DFT results

intermetallic TaZnAl2 (space group No. 123), neutral Ta on the Zn site, 32-atom supercell, elemental reference states | MACE-MPA-0 (machine-learned potential) | formation energy E_f: 0.1 eV
zinc indium titanium oxide (ZnIn2TiO6) (space group No. 146), Se dopant on an O site (3-fold site), 1/24 substitution | HSE12 | calculated widest band gap in the vicinity of the Fermi level: 3.408 eV | calculated occupied-unoccupied gap: 3.408 eV
manganese nickel selenide (MnNiSe2) (space group No. 164), (10-10) face, 9.4 Å thick | PBEsol | total magnetic moment per atom: 0.8 μ_B/atom
hafnium titanium vanadium selenide (HfTiVSe6), neutral Se vacancy defect (next to 2 Hf and 1 Ti) in a sheet, periodic cell with 27 atoms | HSE06 (remark: doubtful: the average over energy may be far from the value at the Fermi level itself, and can even change the other way) | electronic density of states near the Fermi level (within about 0.4 eV): 0.082 states/eV per atom
intermetallic NiCu4Al2 (space group No. 8), (010) face, 7.1 Å thick | HSEsol | electronic density of states near the Fermi level (within about 0.2 eV): 0.283 states/eV per atom
iron silicide (FeSi2) (space group No. 64) | HSE06 | calculated widest band gap in the vicinity of the Fermi level: 1.665 eV | calculated occupied-unoccupied gap: 1.665 eV; vs experiment: band gap 0.85 eV (β, direct)
scandium telluride (Sc5Te8) (space group No. 12) | MS1 | electronic density of states near the Fermi level (within about 0.4 eV): 0.286 states/eV per atom
Sc3AsS2 (space group No. 164), Sb dopant on an As site, 1/4 substitution | PBEsol+SOC | electronic density of states near the Fermi level (within about 0.4 eV): 0.428 states/eV per atom
cobalt silicide (CoSi) (space group No. 14) | HSE06 | electronic density of states near the Fermi level (within about 0.4 eV): 0.107 states/eV per atom
intermetallic AuIn3, film, in (100) orientation,, approximately 10 Å thick, with Ag on the outermost In sites | r2SCAN | calculated VBM–CBM gap: 0.0 eV
mercury magnesium cadmium telluride (HgMg2CdTe4) (space group No. 8) | HSEsol (remark: doubtful: it includes the strain energy of another functional's geometry) | HgCd3Te4–HgMg3Te4 mixing energy (R3m endmembers as reference): 0.593 meV atom⁻¹
niobium tungsten tin sulfide (NbWSnS6), Se dopant on a S site (next to 2 Nb and 1 W) in a sheet, 1/30 substitution | PBEsol | electronic density of states near the Fermi level (within about 0.4 eV): 0.350 states/eV per atom
GaAl5N5As (space group No. 8) | TM | electronic density of states near the Fermi level (within about 0.4 eV): 0.037 states/eV per atom
cadmium tin sulfide (CdSnS2) (space group No. 123), neutral Sn vacancy defect, periodic cell with 32 atoms | rev-vdW-DF2 | electronic density of states near the Fermi level (within about 0.4 eV): 0.213 states/eV per atom
tilasite (CaMgAsO4F), Sn dopant on an As site, 1/4 substitution | TASK | calculated widest band gap in the vicinity of the Fermi level: 4.431 eV | calculated occupied-unoccupied gap: 1.168 eV
tantalum vanadium chromium carbide (TaVCrC2) (space group No. 160) | r2SCAN | C33: 443.3 GPa | C44: 108.1 GPa | ν_VRH: 0.290 | longitudinal wave speed cL in a polycrystal: 6.811 km s⁻¹ | aggregate shear-wave velocity VS: 3.707 km s⁻¹ | ΘD (elastic): 559.6 K